Q: What does GGA-PBE give for LaPt$_{3}$B [P6/mmm, #191] (biaxial ε$_{∥}$ = +1.6%, (0001) plane)?
A: The density of states N(E) averaged over approximately E$_{F}$ ± 0.2 eV is 0.452 states/eV per atom, the strain energy per atom is 7.621 meV per atom and the average of the two in-plane principal stresses (tension taken as positive) is 3.897 GPa.